First-principles data

gaseous Co(OAc)2⁺, triplet, cation of: bis(acetato)cobalt
functional: ωB97M-V//ωB97X-D3(BJ)
electronic energy of the quintet relative to the triplet: 0.57 eV